Computed values

compound; symmetry; system; theory; remark; result
monoclinic HfO2(-111) ALD starting surface with 2.3 terminal hydroxyls and 2.3 bridging hydroxyls (OH) per nm²; -; "reaction O-Zr(C5H5)(NMe2)2* + H2O → O-Zr(C5H5)(NMe2)(OH)* + HNMe2 (co-reactant's ligand exchange; following O-H* + ZrCp(NMe2)3 → O-Zr(C5H5)(NMe2)2* + HNMe2; the grafted Zr is bonded to two O of the surface), 1.31 nm² cell"; transition-state theory on HSE06-D3(BJ)//r²SCAN+rVV10; "r2SCAN+rVV10 missed its lab check on barriers; a higher saddle may lie on the way; the barrier may be largely the molecule's release from another site"; "log10 of the rate of crossing the barrier in s⁻¹ (from the gas at 1 Torr, per free site, 300 °C) -6.4; log10 of the rate of crossing the barrier in s⁻¹ (from the gas at 1 Torr, per free site, 400 °C) -5.2; log10 of the rate constant of crossing the barrier in s⁻¹ (from the adsorbed state, 100 °C) -15.1; log10 of the rate constant of crossing the barrier in s⁻¹ (from the adsorbed state, 200 °C) -9.2; log10 of the rate constant of crossing the barrier in s⁻¹ (from the adsorbed state, 300 °C) -5.4; log10 of the rate constant of crossing the barrier in s⁻¹ (from the adsorbed state, 400 °C) -2.7"
GaSb; -; manganese incorporated on the gallium sublattice (MnGa), in its lowest form at each charge; r2SCAN; not checked against measurements; isotropic principal value of the elastic dipole (positive if it expands the crystal) (charge -1, Fermi level at the valence band top) 1.0 eV
hexagonal Ru; P63/mmc; substrate-free layer, 2.99 nm thick, parallel to the (0001) plane, 14 atomic layers, with 7.9 H atoms/nm² adsorbed in an ordered layer on the top face, 300 K, current along [11-20], by projection on atomic spheres; r2SCAN; -; "share of the ballistic conductance (layer 12 from the top) 6.8 %; share of the ballistic conductance (layer 13 from the top) 6.4 %; share of the ballistic conductance (layer 14 from the top) 9.5 %"
single nitrogen atom on the (110) face of aluminum; -; -; r²SCAN+rVV10; not checked against measurements; adsorption energy from the free atom (negative if bound) -6.206 eV
Ga on Si's site near the interface of pseudomorphic Si0.75Ge0.25 on Si(001); -; 2.0 Å into the Si from interface 1, at a site bonded to 4 Si, Fermi level at the VBM of Si0.75Ge0.25, against α-Ga and Si; HISS; "one site in one model; a hybrid's energy for a metal is a doubtful reference; not checked against measurements"; formation energy (charge -1) 0.99 eV
monoclinic Al7BN8; Cm; iridium incorporated on the boron sublattice (IrB), an ordered alloy; DD-RSH-CAM; -; emission width at 300 K (hole capture at charge -1) 0.65 eV
reaction Al(acac)I2* → AlI2* + acac* on Al/Cu-terminated θ-CuAl2(101); -; acac: acetylacetonate; r²SCAN+rVV10//rev-vdW-DF2; "the same calculation in rev-vdW-DF2 missed its lab check; the path may rise further; only an estimate, as no saddle converged"; "activation barrier from the adsorbed reactant 0.14 eV; energy of the transition state relative to the gas-phase reactant -1.13 eV"
a-In–Ga–Zn–O with cation ratio In:Ga:Zn = 10:1:1; -; "Zn atom (bonded to 4 O; to 5 O without the defect; 2.93 Å from the defect) at an O vacancy (charge +2; the missing O was bonded to 2 In and 1 Ga; nearest metals Ga at 1.3 Å, In at 2.4 Å, In at 2.5 Å, Zn at 2.9 Å and In at 3.3 Å)"; r2SCAN; "such values missed their lab check; a learned potential made the glass; includes a lasting rearrangement of the glass"; "quadrupole coupling C_Q of ⁶⁷Zn 15.3 MHz; field-gradient asymmetry η 0.65"
diffusion of the Si self-interstitial along the coincidence interface of tetragonal MoSi2(110) with Ru(0001); -; matched at 7:19 surface cells, rotated by 4.2°, Ru strained by 1.6% and 1.3%; r2SCAN; "this method missed its lab check; an idealized interface; metastable, as the host can rebuild around the defect; the defect probably lies lower away from the interface"; segregation energy from the same defect in bulk MoSi2 (negative if bound) -2.97 eV
Si dangling bond (Si_3≡Si•) with added O near the HfO2/Si(001) interface; -; 0.7 Å into the Si from interface 2, the lower (001) face of Si against HfO2; r2SCAN; "one site in one model; shallow levels aren't counted; a lower structure may be missing; the passivant also bonds to other atoms"; stable charge across the gap of Si -1 e
a parallel bilayer of WSi2N4 in AbBcBbA BcCaCcB stacking; -; at -2% biaxial strain, sites lettered from the bottom, anions in capitals; LDA; not checked against measurements; "valence band maximum relative to the vacuum above -5.534 eV; conduction band minimum relative to the vacuum above -3.267 eV"
perovskite (BaTiO3)_8 cell with 1 O missing and Er occupying 2 of the Ti positions; -; lowest arrangement found, stress-free, space group P1, pseudocubic axes a ≤ b ≤ c, single domain at 0 K and fixed strain; LDA; the same calculation in r2SCAN+rVV10 missed its lab check; "permittivity between fields of ±1 MV/cm (along c) 29.9; polarization induced by 1 MV/cm (along c, in the stiffer sense) 2.45 μC/cm²; energy density stored at 1 MV/cm (along c, in the stiffer sense) 1.21 J/cm³; polarization induced by 1 MV/cm (along c, in the softer sense) 2.68 μC/cm²; energy density stored at 1 MV/cm (along c, in the softer sense) 1.36 J/cm³"